DFT results

Compound & Symmetry & System & Theory & Remark & Result \\
\hline
Y2Sc4Sn3O2 & I4/mmm, tetragonal & (101)-oriented surface, 12.8 Å thin film & DFT-HSE06 & doubtful: it includes the strain energy of another functional's geometry & surface formation energy 1.1 J m-2 \\
AgGaP2S6 & C2, monoclinic & sheet, 2-layer & HSE06+D3 & - & CBM depth below vacuum 4.2 eV \\
Li3BiO4 & Fmmm, orthorhombic & - & MACE-MPA-0+D3(BJ) (machine-learned potential) & - & V/N 10 Å³ per atom \\
WMo2VSe8 & Pmm2 & neutral Se vacancy (next to 2 Mo and 1 V), 24-atom cell, from the pure elements & DFT-HSE06 & doubtful: it includes the strain energy of another functional's geometry & formation energy E_f 2.3 eV \\
Mg2YGa4 & C2/c, monoclinic & (001)-oriented surface, 11.5 Å thin film & DFT-HSE06 & doubtful: it includes the strain energy of another functional's geometry & surface formation energy 0.9 J m-2 \\
HgInCl & I4/mmm & Pb substituting for In, 1 in 10 & r2SCAN+SOC & - & density of states within about 0.4 eV of the Fermi energy 0.181 states/eV per atom \\
gamma-H4NI & - & sheet, 2-layer & BEEF-vdW & - & calculated energy gap 3.7 eV \\
In4GaP2As3 & C2, monoclinic & (100)-oriented surface, 18.7 Å thin film & MS-PBEl & - & E_vac − E_VBM 4.6 eV \\